DFT results

Formula & Space group & Functional & Remark & Formation energy [eV per atom] \\
\hline
AlVC₂ & P6₃mc, no. 186 & revPBE & doubtful: it includes the strain energy of another functional's geometry & 0.08 \\
GeSb₂Se₄ & R3m, no. 160 & r2SCAN+rVV10 & doubtful: it includes the strain energy of another functional's geometry & -0.23 \\
Bi2SSeTe & R3m & PET-OMAD-S+D3(BJ) (machine-learned potential) & - & -0.33 \\
In₅GaAs₃P₃ & Pm, no. 6 & DFT (LDA) & - & -0.22 \\